Simulation summary

At the HSE06+D3 level, monoclinic HgSe2Te (C2/m) shows a calculated min. direct gap of 1.07 eV, a crystal density of 7.79 g/cm3 and an energy relative to competing phases of 16 meV atom⁻¹.

At the anisotropic Eliashberg theory in r2SCAN level, Rh2Ag (P-3m1) shows an anisotropic Eliashberg Tc (r2SCAN, with any spin-orbit correction) of 0.1 K.